When PrH2I (R-3m) is calculated with HSE (remark: 4f levels left out), the theoretical least direct gap is 2.69 eV, the theoretical band gap with spin-orbit coupling is 2.39 eV and the theoretical least direct gap with spin-orbit coupling is 2.64 eV.
When CaLaMgZn (P4mm) is calculated with r²SCAN, the permittivity at 633 nm (ε1) is -7.6 and the permittivity at 633 nm (ε2) is 17.